DFT results

| compound | space group | case | functional | remark | surface energy per unit area [J/m2] |
|---|---|---|---|---|---|
| Li3YIn4 | R-3m | (01-18) surface | r²SCAN+rVV10 | - | 0.83 |
| Nb2MoB2 | P4/mbm | (221) surface | DFT-r2SCAN | - | 3.44 |
| Ga11S16 | #115 | (210) surface plane | DFT-r2SCAN | - | 0.31 |
| SrPrAl3O7 | Cmm2 | (100) surface | DFT-r2SCAN | - | 1.69 |
| In3S6Sc | #146 | (0001) surface plane | DFT-r2SCAN | - | 0.27 |
| GeNiSc | #62 | (100) surface plane, no spin | DFT-r2SCAN | - | 1.78 |
| O5SrZn4 | #156 | (11-20) surface plane | DFT-r2SCAN | perhaps lowered by a distortion | 0.44 |
| Co15La2Mn2 | #166 | (11-20) surface plane | DFT-r2SCAN | - | 1.91 |
| BF3Mg3O3 | #176 | (10-11) surface plane | DFT-r2SCAN | - | 0.93 |
| Ag3Ba3Zn | #63 | (021) surface plane | DFT-r2SCAN | - | 0.43 |
| Al2Li3Zn | #141 | (101) surface plane | DFT-r2SCAN | - | 0.89 |
| Nb2VCo3 | P63/mmc | (10-12) surface | DFT-r2SCAN | - | 2.91 |